[r2SCAN0] BaSbAsP (Cm, No. 8): theoretical bandgap = 1.51 eV
[HSE06] Al8PAs3Sb4 (R3m) (remark: doubtful: it includes the strain energy of another functional's geometry): ΔEf = -0.42 eV per atom